Calculated properties

pristine Mo(110), reaction Mo(cht)(CO)3 → Mo(cht)(CO)2* + CO* (Mo(cht)(CO)3 = tricarbonyl(cycloheptatriene)molybdenum) at a full inhibitor layer of bis(dimethylamino)dimethylsilane (bound by SiMe2(NMe2)2 → SiC6H17N2* + ½ H2; 2.0 per nm²), slab cell with a surface area of 1.54 nm² by r²SCAN+rVV10 (remark: the inhibitors move aside, over an unknown barrier) -> smaller reactive Mo-C separation at the transition state 1.96 Å, longer reacting Mo-C distance at the transition state 3.10 Å, reacting Mo···Mo separation at the saddle point 3.12 Å